Calculations on HgMg4S5 [R3m, no. 160] with DD-r²SCANH with spin-orbit coupling yield an excess of the least direct gap over the band gap by DD-r2SCANH of 0.00 eV.

Calculations on BiY3O7 [Cmcm, no. 63] with r²SCANh yield a net moment of 0.00 μB/atom.

Calculations on AlZr3C2 MAX phase (compare: mixture) with LDA against the same mixture relaxed again yield an energy in LDA above the mixture of its competing phases of 5 meV per atom.

Calculations on CsDyZnTe3 [Cmcm] with r²SCAN+rVV10 yield a bulk modulus of 23 GPa.

Calculations on SnNb2B [P6_3/mmc, no. 194] with DFT-r2SCAN yield a shear modulus of 83 GPa and a Young's modulus of 211 GPa.

With optB86b-vdW, we obtain for Nb2LiTe4 [P3m1, no. 156] a volume of 25.8 Å³/atom.

Calculations on OsSi2 [Cmce] with DFT-r2SCAN yield a bulk modulus of 221 GPa.

With r²SCAN+rVV10, we obtain for Bi3TiLa [Pbcm, no. 57] a volume of 28.7 Å³/atom.